First-principles data

(110) CuInSTe surface [No. 9], outermost layer Te, subsurface In, from the bulk band edges by r²SCAN+rVV10 → ionization potential 4.88 eV
La3Au3Bi4 [I-43d], (110) surface, ending in LaAu over Bi, from the bulk band edges by HSE → ionization potential 4.09 eV